Simulation summary

Formula & Symmetry & System & Method & Remark & Energy of formation [eV/atom] \\
\hline
ZnPSeS₂ & C2/m, monoclinic & ultrathin sheet, 1-layer & rVV10 & - & -0.36 \\
CuGeNO & Pmc2₁, orthorhombic & - & SOGGA & doubtful: it includes the strain energy of another functional's geometry & -0.59 \\
LaY2Ga3N6 & C2 & - & LAK & doubtful: it includes the strain energy of another functional's geometry & -1.11 \\
Zr4NiPd3Bi4 & Fmm2 & - & SevenNet-0 (machine-learned potential) & doubtful: it includes the strain energy of another functional's geometry & -0.40 \\
orthorhombic GaLuO₃ & - & - & r²SCAN+rVV10 & - & -3.05 \\
B₃N₂P & I-4m2, tetragonal & - & r²SCAN+D3(BJ)-ATM & - & -0.58 \\
CuRbH₂ & Fd-3m, cubic & - & LDA & - & -0.25 \\
InRbP & C2/m, monoclinic & - & optPBE-vdW & doubtful: it includes the strain energy of another functional's geometry & -0.43 \\
GaRhCaSr & R3m, rhombohedral & - & rMS-RPBEl & doubtful: it includes the strain energy of another functional's geometry & -0.45 \\
ThBrCl & P2₁/m, monoclinic & - & PET-MAD-S 1.6 (machine-learned potential) & doubtful: it includes the strain energy of another functional's geometry & -1.98 \\
CdPb₃S₄ & Pm-3m, cubic & - & PET-MAD-S 1.6 (machine-learned potential) & - & -0.66 \\
CsRbPdH4 & P-4n2 & - & mBEEF & - & -0.38 \\